## indium gallium oxide (amorphous, 1 In per 5 Ga), O atom (neighbours Ga at 1.86 Å (which has 4 O), Ga at 1.88 Å (4 O), Ga at 1.96 Å (3 O); 2.9 Å from the defect) at an O vacancy (charge 0; the missing O was bonded to 3 Ga; nearest metals Ga at 1.4 Å, Ga at 1.5 Å, Ga at 2.3 Å, Ga at 2.7 Å and Ga at 3.4 Å), 1 eV broadening, energy scale calibrated to ZnO's measured peak
r2SCAN with a full core hole results
remark: such values missed their lab check; a learned potential made the glass; includes a lasting rearrangement of the glass
O K-edge onset energy (σ = 0.25 Mb): 533.06 eV
O K-edge XAS centroid (528–548 eV): 538.62 eV
O K-edge XANES peak energy (peak 1 of 3): 535.1 eV
energy of the 2nd of 3 peaks in the O K-edge XANES: 537.4 eV
O K-edge absorption peak energy (3rd of 3 peaks): 546.1 eV

## H-containing amorphous SiOCN (11 at.% H, simulated as Si40O40N18C10H14), reaction Si-N + HBr → Si-Br + H-N of one molecule with one Si-N bond, at one 1.73 Å bond picked as typical, with the attacked Si bonded to 3 O and 1 N, and the leaving N to 3 Si at angles of 115° and 122° to the bond
r2SCAN on r2SCAN+rVV10 geometries results
remark: the same calculation in r2SCAN+rVV10 missed its lab check on reaction energies; the glass is a bond-switching model
energy of the product minus that of the free molecule plus the empty glass: 0.90 eV

## alpha-Al2O3 (R-3c), Zn on Al's site next to a vacancy of O, charge 0, spin 1/2, about C1 symmetry
r2SCAN on HSE06 geometries results
total net spin on aluminum atoms: 0.39 electrons
total net spin on oxygen atoms: 0.34 electrons
total net spin on zinc atoms: 0.27 electrons

## amorphous MgSiO3, reaction Si-O + HBr → Si-Br + H-O of one molecule with one Si-O bond, at one 1.64 Å bond picked for a low transition state, with the attacked Si bonded to 4 O, and the leaving O to 1 Si and 2 Mg at angles of 116° and 134° to the bond, before the molecule comes
r2SCAN+rVV10 results
remark: a learned potential made the glass
net Bader charge of the silicon atom under attack: 3.23 e
q_Bader(leaving O): -1.64 e